DFT results

monoclinic HfO2, Lu–F complex (Lu_Hf–F_O), charge +1, spin 1/2, on the O site with 3 Hf at a mean 2.08 Å, about C1 symmetry, nucleus: Hf with 7 O at 2.06 to 2.18 Å, 2.13 Å from the atom with the most spin by HSE06 (remark: the isotropic part lacks core polarization) => isotropic hyperfine coupling constant of ¹⁷⁷Hf -20.5 MHz, dipolar ¹⁷⁷Hf hyperfine coupling constant T (A∥ = a_iso + 2T) 0.84 MHz